Calculated properties

| Formula | System | Theory | Remark | Result |
|---|---|---|---|---|
| gaseous HfF4(PH3) | name: tetrafluoro(phosphine)hafnium | ωB97M-V without VV10//ωB97X-D3(BJ) | - | molecular dipole moment 4.58 D |
| clean Ru(0001) | full inhibitor layer of butyltrihydroxysilane (bound by Si(nBu)(OH)3 → SiC4H11O3* + ½ H2), 1.57 nm² supercell, coverage of 5.1 molecules/nm² | r2SCAN+rVV10 | some protons have moved | surface work function 3.32 eV |